First-principles data

TaSe2 (tantalum diselenide), freestanding sheet, uniaxial strain of -2% in the sheet plane, transverse to the shortest primitive vector by WC => work function φ 5.40 eV
TaHfSe4, freestanding sheet, biaxially strained in plane by -3% by PBEsol+SOC => work function φ 4.85 eV